{"formula": "BaSrHfTiO6", "sg": "Pmm2", "xc": "DFT-LDA", "longest Hf bond length in the first coordination shell [Å]": 2.047}
{"formula": "HfPtS4", "sg": "P2/m", "case": "-1.2% equibiaxial strain in (100)", "xc": "rev-vdW-DF2", "longest Hf bond length in the first coordination shell [Å]": 2.534, "strain perpendicular to the (100) plane [%]": 1.069}
{"formula": "HfTiMo2", "sg": "P2/m", "case": "at a pressure of 1.5 GPa", "xc": "DFT (PBEsol)", "longest Hf bond length in the first coordination shell [Å]": 3.213, "relative volume variation [%]": -0.814}
{"formula": "HfWO4", "sg": "Pc", "case": "-2.25% equibiaxial strain in (100)", "xc": "DFT (PBE)", "longest Hf bond length in the first coordination shell [Å]": 2.587, "strain perpendicular to the (100) plane [%]": 2.340}
{"formula": "HfNbTi2Si4", "sg": "Pmmm", "case": "at 2.5 GPa", "xc": "DFT (PBEsol)", "longest Hf bond length in the first coordination shell [Å]": 2.895, "relative volume variation [%]": -1.716}
{"formula": "Hf3N2O3", "sg": "Cmcm", "case": "at a pressure of 8 GPa", "xc": "DFT (PBE)", "longest Hf bond length in the first coordination shell [Å]": 2.274, "relative volume variation [%]": -3.928}
{"formula": "HfTi3Si4", "sg": "Pm", "case": "-1.5% uniaxial strain along [100]", "xc": "DFT (PBEsol)", "longest Hf bond length in the first coordination shell [Å]": 2.816, "average Poisson strain [%]": 0.352}
{"formula": "Hf2Zr3MoN6", "sg": "Cm", "case": "-0.75% equibiaxial strain in (100)", "xc": "DFT (PBE)", "longest Hf bond length in the first coordination shell [Å]": 2.312, "strain perpendicular to the (100) plane [%]": 0.614}
{"formula": "Hf3ZrO8", "sg": "Cmmm", "case": "at a pressure of 10 GPa", "xc": "r2SCAN meta-GGA", "longest Hf bond length in the first coordination shell [Å]": 2.163, "relative volume variation [%]": -3.353}
{"formula": "Hf3TiNb2N6", "sg": "C2/m", "case": "uniaxial strain ε = +3% along [001]", "xc": "r2SCAN meta-GGA", "longest Hf bond length in the first coordination shell [Å]": 2.254, "average Poisson strain [%]": -0.783}
{"formula": "HfTiN", "sg": "Pmn21", "xc": "DFT (PBEsol)", "longest Hf bond length in the first coordination shell [Å]": 2.207}
{"formula": "TiW2HfSi4", "sg": "Pmm2", "case": "-1.2% equibiaxial strain in (001)", "xc": "DFT-LDA", "longest Hf bond length in the first coordination shell [Å]": 2.979, "strain perpendicular to the (001) plane [%]": 1.340}
{"formula": "NbHf3O8", "sg": "C222", "case": "uniaxial strain ε = +2.4% along [100]", "xc": "DFT (PBEsol)", "longest Hf bond length in the first coordination shell [Å]": 2.111, "average Poisson strain [%]": -1.051}
{"formula": "Pb2HfSnO6", "sg": "Pmm2", "case": "+1% equibiaxial strain in (010)", "xc": "r2SCAN meta-GGA", "longest Hf bond length in the first coordination shell [Å]": 2.131, "strain perpendicular to the (010) plane [%]": -0.726}
{"formula": "HfZrSe2Te2", "sg": "Pm", "case": "uniaxial strain ε = -0.8% along [001]", "xc": "PBE+D3(BJ)", "longest Hf bond length in the first coordination shell [Å]": 2.885, "average Poisson strain [%]": 0.142}
{"formula": "Ti4Hf4CN7", "sg": "Amm2", "xc": "DFT (PBEsol)", "longest Hf bond length in the first coordination shell [Å]": 2.245}